Computed values

Calculations on the (100) matlockite-type BaFCl surface in P4/nmm, #129 (10.9 Å film) with r²SCAN yield an ionization energy of 6.32 eV.